Calculated properties

| compound | system | method | remark | result |
|---|---|---|---|---|
| α-cristobalite SiO2(101) with 4.9 single silanols per nm² | C atom (in C16H41HfN4; bonded to 3 H and C; 3.0 Å above the adsorbate-free surface's top heavy atom; one of 7 alike) of reacted Hf(NEt2)4 (turned into C16H41HfN4 (with H from the slab, on O)), coverage 0.61 per nm² | PBEsol ΔSCF on r2SCAN+rVV10 geometries | its lab check passed, but had no case like this; other products may be lower | EB(C 1s) (adsorbate-free surface E_vac = 0, calibrated to one experimental line) 289.76 eV |
| hydroxylated (-111) surface of monoclinic HfO2 with 2.3 terminal and 2.3 bridging OH groups per nm² | C atom (bonded to 3 H and C) of intact adsorbed BuNH2, coverage 0.76 per nm² | HSE06 ΔSCF on r2SCAN+rVV10 geometries | its lab check passed, but had no case like this | EB(C 1s) (adsorbate-free surface E_vac = 0, calibrated to one experimental line) 290.16 eV |
| bare Ru(0001) | C atom (bonded to 3 C, and to Ru of the surface) of intact adsorbed benzaldehyde, coverage 0.99 per nm² | RPBE ΔSCF on r2SCAN+rVV10 geometries | its lab check passed, but had no case like this | carbon 1s electron binding energy below the Fermi level after calibration against a single experimental peak 284.73 eV |
| Al2O3 (amorphous, bare surface) | C atom (in C2H6Al; bonded to 3 H and Al, and to Al of the surface) of reacted AlMe3 (split into C2H6Al (on Al and O) and CH3 (on Al)), coverage 0.90 per nm² | PBEsol ΔSCF on r2SCAN+rVV10 geometries | its lab check passed, but had no case like this; one small patch, and a learned potential made the glass; other products may be lower | EB(C 1s) (adsorbate-free surface E_vac = 0, calibrated to one experimental line) 290.62 eV |